tetragonal Ba₂HfO₄ (I4/mmm)
functional: PET-OMAD-S (machine-learned potential)
remark: without LO-TO splitting
highest-frequency Γ mode without LO–TO splitting: 525 cm^-1

half-Heusler NbCoSb (F4̄3m)
functional: DFT-PBEsol
remark: without LO-TO splitting
highest-frequency Γ mode without LO–TO splitting: 232 cm^-1